Computed values

[HSE06] silicon, bismuth–sulfur complex (Bi(Si)–S(Si)), spin-1/2 center with charge 0, near-Cs symmetry (remark: probably depends on the cell's size): total spin-up minus spin-down population of the Bi atoms = 0.01 electrons, total spin-up minus spin-down population of the S atoms = 0.04 electrons, total spin-up minus spin-down population of the Si atoms = 0.96 electrons